Calculated properties

clean (010) face of orthorhombic NiSi (Pnma, shortest axis b), surface Ni atom (bonded to 5 Si, and to B of the adsorbate; 0.1 Å below the adsorbate-free surface's top heavy atom) beside intact adsorbed BH3, adsorbate coverage of 0.89 per nm²; r2SCAN+rVV10 (remark: the thin slab distorts; the surface is metastable, as it has a lower form); shortest bond length Ni-Si: 2.28 Å; longest bond length Ni-Si: 2.68 Å; bond length Ni-B (to the adsorbate): 2.20 Å